DFT results

- K2Pm2ZrS6 [C2/m]: r²SCAN+rVV10 (remark: 4f levels left out) E above hull 28 meV per atom, crystal density 3.55 g/cm³
- C10H9O3N2Cl·H2O [P1, #1]: r²SCAN+rVV10 E above hull 255 meV per atom, atomization energy per atom 4.82 eV atom⁻¹, crystal density 1.64 g/cm³